bare w-ZnO(10-10), surface Zn atom (bonded to 3 O, and to F of the adsorbate; 1.0 Å below the adsorbate-free surface's top heavy atom; one of 3 alike) beside reacted MoF6 (split into F5MoO (with O from the slab, on Zn) and F (on Zn)), adsorbate coverage of 0.75 per nm² / HSE06 ΔSCF on r²SCAN+rVV10 geometries (remark: its lab check passed, but had no case like this; its calibration, in a metal, may not carry over; other products may be lower) / EB(Zn 2p3/2) (adsorbate-free surface E_vac = 0, calibrated to one experimental line) 1026.40 eV